crystal  system  method  remark  ⁶⁷Zn quadrupole coupling constant (C_Q) [MHz]  EFG asymmetry parameter η
amorphous InGaZnO4 quenched at 3 K/ps  Zn atom (bonded to 4 O; 2.54 Å from the defect) at interstitial H (charge -1; as a hydroxyl; nearest metals Ga at 2.4 Å, Ga at 2.5 Å, Zn at 2.5 Å, Ga at 2.6 Å and In at 2.7 Å)  DFT-r2SCAN  such values missed their lab check; a learned potential made the glass; metals trap two of the electrons, and in HSE06 such forms are almost never as stable as charge +1; includes a lasting rearrangement of the glass  14.9  0.58